Calculated properties

[r2SCAN on r2SCAN+rVV10 geometries] diamond(111), with one H on each top C atom, C atom (in C2H5Zn; bonded to 3 H and C) of the adsorbed product of the step C-H* + ZnEt2 → C-ZnEt* + C2H6, coverage 1.14 × 10¹⁴ cm⁻² (remark: the product may have lower forms): C Bader charge (ground state) = -0.01 e, final-state Bader charge of C, including the core-hole charge = -1.08 e, adsorbate Bader electron gain in the core-hole state (overstates charge transfer) = 0.18
[ωB97M-V//ωB97X-D3(BJ)] gas-phase dissociation BCl2(iPr-amd)⁺ → BCl2⁺ + iPr-amd, iPr-amd: N,N'-diisopropylacetamidinato (remark: not checked against measurements): fragmentation energy at 0 K = 4.64 eV
[rev-vdW-DF2] NH3 adsorbed on Si-terminated TaSi2(10-12) precovered with 7.9 N per nm², 1.53 nm² cell (remark: this method missed its lab check on clean surfaces; the surface itself rearranges; the search may have missed a lower arrangement of the layer; may include a further rebuilding of the surface): adsorption energy E_ads (negative = bound) = -1.51 eV, weakening of adsorption relative to the clean surface (positive if weaker) = -0.63 eV
[HSE06 on r2SCAN geometries] a-InGaZnO (In:Ga:Zn = 3:1:1), O atom (bonded to 1 In and 2 Zn; 3.44 Å from the defect) at interstitial H (charge -1; as a hydroxyl; nearest metals Ga at 2.6 Å, Ga at 2.7 Å, In at 2.7 Å, In at 2.8 Å and In at 3.2 Å) (remark: such values missed their lab check; a learned potential made the glass; metals trap two of the electrons, and in HSE06 such forms are almost never as stable as charge +1): ¹⁷O quadrupole coupling constant (C_Q) = 5.23 MHz
[hybrid DFT (HSE06)] alpha-aluminum oxide, Pt_Al center, spin magnetic moments of 2 and 1 μB in charge states -1 and -2, respectively (remark: one charge is never the lowest (negative U)): trap level E_t − E_v (2-/1-) = 6.09 eV, trap depth E_c − E_t (2-/1-) = 2.03 eV
[harmonic transition-state theory on rev-vdW-DF2] loss of one H atom from adsorbed Ir(CH2CHCH2)3 to the Ir(111) surface, leaving Ir(CH2CHCH2)2(CH2CHCH)* and H*, at a NH precoverage of 3.7 per nm², surface cell area 1.61 nm² (remark: this method missed its lab check on clean surfaces' barriers; counts from the reactant's rearranged layer; the top may be too high, as its layer is in a higher form than the reactant's; the search may have missed a lower arrangement of the layer; the barrier may be far too high, as the top wasn't joined to the reactant; the barrier may be too low, as DFT didn't follow the whole path; any barrier to entering the layer is left out; no saddle, as the path falls straight to the products; may be too fast, as any rise to the separated fragments isn't counted): log₁₀ of the reaction probability per gas-surface collision at 300 °C, without blocking by the layer = -3.7
[r2SCAN+rVV10] Si(100)-(2×1) with coadsorbed NH2 and H (one pair per dimer, all NH2 along one edge of the dimer row), band of the N-H stretch of NH bonded to Hf and Si (one mode per cell) at the reacting site after the step N-H* + Hf(NEtMe)4 → N-Hf(NEtMe)3* + HNEtMe, cell area 1.2 nm² (remark: the product may have lower forms): band position (harmonic approximation) = 3469 cm-1, anharmonicity-corrected wavenumber (Morse model) = 3309 cm-1, harmonic frequency with H replaced by D = 2534 cm-1
[DFT (r2SCAN)] amorphous In-Ga-Zn oxide (In:Ga:Zn = 1:2:1), O atom (of a hydroxyl; neighbours Zn at 1.93 Å (which has 6 O), Zn at 2.02 Å (5 O); H at 0.967 Å; 0.97 Å from the defect) at interstitial H (charge -1; as a hydroxyl; nearest metals Zn at 2.3 Å, Zn at 2.4 Å, Zn at 2.6 Å, Ga at 2.8 Å and Ga at 3.5 Å) (remark: such values missed their lab check; a learned potential made the glass; metals trap two of the electrons, and in HSE06 such forms are almost never as stable as charge +1; includes a lasting rearrangement of the glass): ¹⁷O quadrupole coupling constant (C_Q) = -7.51 MHz, quadrupolar asymmetry = 0.71
[PBEsol on r2SCAN geometries] amorphous ZrO2 capacitor with TiN(001) electrodes and 5.2 excess O atoms per nm², interstitial O (2.3 Å into the electrode from the electrode's outer plane; nearest its centre are O at 0.0 Å, Ti at 2.1 Å and Ti at 2.1 Å) in a stack (remark: atoms' shifts narrowly missed their lab check; one small model of the interface; includes a wider rearrangement of the stack; atoms move off their sites): mean defect-induced chemical shift of the nitrogen 1s binding energy (initial state, 2 atoms, lower-valued of 2 environments at 3.0 Å from the defect centre) = -0.06 eV, mean initial-state N 1s core-electron binding energy shift (ΔCEBE) induced by the defect on 3 atoms lying 3.0 Å from its centre, the higher in value of 2 classes at that radius = 0.01 eV
[r2SCAN+rVV10] phosphorus (Cmce), orthorhombic black phosphorus, a < c < b setting, relaxed uniaxial [100] tension (remark: past the first instability in r2SCAN+rVV10): minimum eigenvalue of the acoustic tensor at 22.5% tensile strain = 10.6 GPa
[HSE06 ΔSCF on r2SCAN+rVV10 geometries] F/AlN(0001) at θ = 0.75 F per surface Al, F atom (bonded to Al of the surface) of reacted CF2 (split into C (on Al and N) and 2 × F (on Al)), coverage 1.00 × 10¹⁴ cm⁻² (remark: its lab check passed, but had no case like this; the slab has an unscreened polarization field; the slab's own field lowers the top's lines by roughly 0.55 eV against the substrate's; other products may be lower): BE(F 1s) relative to E_vac of the surface prior to adsorption (single-line experimental calibration) = 690.55 eV
[PBEsol on r2SCAN geometries] interstitial Rh atom in amorphous SiOC with 9% C and no H, ground-state site in each structural model, averaged over models (remark: not checked against measurements; the glass is a bond-switching model; this method may prefer other sites; inside a band): trap level E_t − E_v (2+/3+) = -0.30 eV, trap level E_t − E_v (1+/2+) = -0.03 eV
[hybrid DFT (HSE06)] C dangling bond (backed by three Si) with added OH near the interface of Al2O3 on 4H-SiC(0001), interface 2 (Al2O3 on the carbon face, (000-1), of 4H-SiC), 1.0 Å into the 4H-SiC (remark: one site in one model; involves a charge that breaks a bond of the interface's own; its depth differs with its charge; this method missed its lab check): isotropic C-13 hyperfine parameter of the atom with the largest spin population, charge -1 = 6.9 MHz
[optB88-vdW//rev-vdW-DF2] adsorbed atomic H on Si-terminated NiSi2(111) precovered with 5.2 × 10¹⁴ Cl atoms/cm², surface cell area 1.15 nm² (remark: the same calculation in rev-vdW-DF2 missed its lab check on clean surfaces): formation energy w.r.t. H2 gas = -0.19 eV, weakening of adsorption relative to the clean surface (positive if weaker) = 0.11 eV
[hybrid DFT (HSE06)] α-quartz silicon dioxide, Mg_Si–Li_i center, charge 0, spin 1/2, about C1 symmetry, nucleus: Si with 4 O at 1.60 to 1.63 Å, 3.73 Å from the atom with the most spin (remark: the isotropic part lacks core polarization): isotropic hyperfine interaction with the ²⁹Si nucleus = 2.36 MHz, axial component b of the ²⁹Si hyperfine tensor (A∥ = a + 2b) = -0.35 MHz
[r2SCAN+rVV10 with PBEsol's Born charges and ε∞] SrTiO3 (perovskite, 8 f.u. cell, 2 Ba in place of Sr, 2 Hf in place of Ti), single special quasirandom structure, zero stress, SG Cc, pseudocubic a ≤ b ≤ c, monodomain, 0 K, clamped (remark: this method missed its lab check; seems to include a switch that may be irreversible; the cell is polar, so this may be a frozen ferroelectric's response; omits the quantum motion that keeps real SrTiO3 non-polar): dielectric constant along b between fields of ±1 MV/cm = 156, induced polarization along b at 1 MV/cm (stiffer sense) = 5.62 μC cm⁻², energy storage density at 1 MV/cm along b, in the stiffer direction = 2.60 J/cm³, b-axis polarisation at 1 MV/cm relative to zero field (softer sense) = 21.78 μC cm⁻², W_st (1 MV/cm, E ∥ b, softer sense) = 5.73 J/cm³
[rev-vdW-DF2] reaction Ta(NH3)Cp(CO)2* → TaCp(CO)2* + NH3* on N-terminated ε-TaN(10-11) (remark: this method missed its lab check; a bond is so stretched that an adsorbate may be little more than its pieces; a pose with a barely broken bond is lower; further bonds break past the saddle): barrier height from the adsorbed reactant to the transition state = 0.50 eV
[HSE06 on r2SCAN geometries] a-InGaZnO (In:Ga:Zn = 5:1:3), O atom (bonded to 1 In and 3 Zn; 3.15 Å from the defect) at an O vacancy (charge 0; the missing O was bonded to 2 In and 2 Zn; nearest metals Zn at 1.5 Å, In at 1.9 Å, In at 2.0 Å, Zn at 2.9 Å and Zn at 3.5 Å) (remark: such values missed their lab check; a learned potential made the glass; the structure isn't a minimum in HSE06): ¹⁷O quadrupole coupling constant (C_Q) = -0.94 MHz
[DFT (r2SCAN)] zirconium disilicide (Cmcm), vacancy-assisted K migration, Si-site substitution with a V_Si partner, c < a < b setting (remark: not checked against measurements; activation energies built on it missed their lab check): E_m along [100] = 1.84 eV, upper bound on the migration barrier within the (010) plane = 1.89 eV, upper bound on the barrier to 3D long-range migration, E_m = 3.15 eV, highest saddle-point energy for solute jumps, relative to the most stable solute–vacancy pair = 1.84 eV
[transition-state theory on rev-vdW-DF2 on r2SCAN+rVV10 geometries] boron-doped amorphous silica (4 B per 15 Si, Si30B8O72 supercell), one HF molecule (remark: not checked against measurements; the glass is a bond-switching model; uncertain by an order of magnitude or more; a real film may be far more permeable; in some cells one of the path's saddles is unconfirmed, so the barrier may be too low): median log10 gas permeability over 5 cells (mol·m⁻¹·s⁻¹·Pa⁻¹, dilute limit, 200 °C) = -16.9, median log10 gas permeability over 5 cells (mol·m⁻¹·s⁻¹·Pa⁻¹, dilute limit, 400 °C) = -16.3, median log10 gas permeability over 5 cells (mol·m⁻¹·s⁻¹·Pa⁻¹, dilute limit, 900 °C) = -15.7
[PBEsol on HSE06 geometries] wurtzite gallium(III) nitride, Cd_Ga–Fe_Ga center, charge 0, spin 2, about C1 symmetry, nucleus: Cd with 4 N at 2.16 to 2.24 Å, part of the defect, 3.2 Å from the atom with the most spin: Voronoi spin population of the atom = 0.004 electrons
[hybrid DFT (HSE06)] 4H-silicon carbide, Cl_C–N_C center, global-minimum configuration found for each charge state (remark: not checked against measurements): change in defect formation energy at -1.5% volumetric strain under hydrostatic deformation, charge state +2, Fermi level at the VBM = 253 meV, change in defect formation energy at +1.5% volumetric strain under hydrostatic deformation, charge state +2, Fermi level at the VBM = -249 meV, ΔE_form (-2% biaxial strain, (001) plane, q = +2, E_F at VBM) = 754 meV, ΔE_form (+2% biaxial strain, (001) plane, q = +2, E_F at VBM) = -459 meV, change in defect formation energy at -1% strain under uniaxial stress along [100] for charge state +2, most favorable orientation, Fermi level at the VBM = 170 meV, change in defect formation energy at +1% strain under uniaxial stress along [100] for charge state +2, most favorable orientation, Fermi level at the VBM = -195 meV
[ωB97M-V/SMD//B3LYP-D4] aqueous cleavage of the Si-O bond of Si(C(CH3)3)(CH3)2-OSiH3 (a cluster model of a silylated oxide or low-k film) by water, adduct-free direct route in pure H₂O, 3 explicit waters in addition to the reactants (remark: this method missed its lab check; the change with temperature is unreliable): Gibbs free energy of activation ΔG‡ at 80 °C for the greatest climb from the reactants or any previously reached minimum = 169.2 kJ/mol, base-10 logarithm of the per-bond Eyring rate (s⁻¹) in neat water at 80 °C = -12.2, Gibbs free energy of activation ΔG‡ at 160 °C for the greatest climb from the reactants or any previously reached minimum = 183.3 kJ/mol, base-10 logarithm of the per-bond Eyring rate (s⁻¹) in neat water at 160 °C = -9.2
[DFT (PBEsol)] Mo at the Ir(111)/N-terminated wurtzite AlN(000-1) coincidence interface, A = 0.77 nm² per solute, coincidence lattice of 4:3 surface meshes, azimuthal rotation 30°, AlN strained by 1% and 1% (remark: not checked against measurements; an idealized interface, with no sites tried inside the AlN): ΔE_seg for the most stable segregation site, bulk Ir substitutional reference (negative = attractive) = -0.02 eV